Computed values

* diamond cubic Si (space group Fd-3m), Se on Si's site next to Se on Si's site, net spin 0 μB at charge +2 and 1 μB at charge +1: HISS (remark: such barriers missed their lab check, and real ones can be far lower) Marcus barrier for conduction-band electron capture by the +2 charge state 1.41 eV
* monoclinic HfO₂ (space group No. 14), interstitial iridium atom (Irᵢ), net magnetization 0 μB (q = +1), 1 μB (q = 0): DFT-r2SCAN (remark: one charge is never the lowest (negative U); the host also self-traps holes; from an extrapolated curve; such barriers missed their lab check, and real ones can be far lower) Marcus barrier for hole capture in charge state 0 0.88 eV
* beta-Si₃N₄, silicon vacancy (V(Si)), net magnetization 1 μB (q = -1), 0 μB (q = -2): DD-r2SCAN (remark: such barriers missed their lab check, and real ones can be far lower) Marcus barrier for hole capture in charge state -2 0.42 eV
* 4H-SiC (space group P63mc), Cl on C's site next to a vacancy of C, on the quasi-cubic site of C and the quasi-cubic site of C, net spin 0 μB at charge +3 and 1 μB at charge +2, in a metastable form at charge +3: HISS (remark: such barriers missed their lab check, and real ones can be far lower) Marcus barrier for conduction-band electron capture by the +3 charge state 1.14 eV, classical hole trapping barrier from configuration-coordinate potential energy curves, defect charge +2 before capture 0.20 eV, Marcus barrier for hole capture in charge state +2 0.14 eV